HSE06 hybrid DFT run on 4H-SiC, phosphorus-on-carbon substitution next to a magnesium-on-silicon substitution, 4H polytype, charge 0, spin 1/2, on the quasi-cubic site of C and the quasi-cubic site of Si, about Cs symmetry, nucleus: C with 4 Si at 1.88 to 1.90 Å, 2.83 Å from the atom with the most spin, mean of 2 alike finished: ¹³C hyperfine tensor eigenvalue with the smallest absolute value = 5.30 MHz, intermediate-magnitude principal value of the ¹³C hyperfine tensor = 5.49 MHz, principal ¹³C hyperfine coupling constant of largest magnitude = 25.7 MHz, core-polarization contribution to the ¹³C isotropic hyperfine coupling constant = -7.37 MHz
HSE06 hybrid DFT run on C (Fd-3m), Hf on C's site, charge +1, spin 1/2, about Cs symmetry, nucleus: C with 4 C at 1.51 to 1.55 Å, 2.22 Å from the atom with the most spin, mean of 2 alike finished: ¹³C hyperfine tensor eigenvalue with the smallest absolute value = 21.8 MHz, intermediate-magnitude principal value of the ¹³C hyperfine tensor = 21.9 MHz, principal ¹³C hyperfine coupling constant of largest magnitude = 36.0 MHz, core-polarization contribution to the ¹³C isotropic hyperfine coupling constant = -4.39 MHz